First-principles data

Q: What does r²SCAN give for cubic (B1) AlN with 12.5% Mg on the cation sublattice and 4.17% compensating vacancies on the N sublattice (zero stress, one Al$_{42}$Mg$_{6}$N$_{46}$ special quasirandom structure (SQS)) (remark: the same calculation in r2SCAN+rVV10 missed its lab check)?
A: The energy relative to the wurtzite phase is 234.7 meV per formula unit.